Simulation summary

Compound & Space group & measured & Theory & Computed band gap Eg [eV] \\
\hline
CrTa2Re2O15 & P-1 & - & G0W0 with spin-orbit coupling & 2.56 \\
Ca2MgScAlSiS8 & P21/m & - & r2SCAN & 2.76 \\
Na2BaCu4O8 & Immm & - & r2SCAN & 0.94 \\
CdTe & P42/mnm & CdTe (β, F-43m): band gap = 1.44 eV (300 K) & HSE06 & 1.69 \\
Ca3CO & Pnma & - & r2SCAN+rVV10 & 1.38 \\
Ca3Y2O6 & P-3m1 & - & HSE06 & 5.38 \\
GeSi4C5 & P21 & - & HSE06 & 3.23 \\
AlSbO4 & P-421m & - & an optimally tuned hybrid with spin-orbit coupling & 4.89 \\
GeSiO4 & P3121 & - & HSE06 & 6.45 \\
TiSi2O6 & P43212 & - & HSE06 & 6.27 \\
Ti10Si3B17 & Cmcm & - & r2SCAN & 0.00 \\
Ti16Ge8O47Te & P1 & - & HSE06 & 3.72 \\
Li5GeS2 & P-3m1 & - & r2SCANh & 1.57 \\
Cd5(SH)S4Cl & Pmn21 & - & HSE06+D3 & 2.29 \\
OsIrZnAl2 & I4mm & - & r2SCAN & 0.00 \\
Li2CuPSe4 & I-4 & - & DD-r2SCANH with spin-orbit coupling & 2.62 \\